- TaNb3P4 [No. 5]: HSEsol (remark: doubtful: it includes the strain energy of another functional's geometry) mixing enthalpy with respect to I41md NbP and I41md TaP -1.422 meV/atom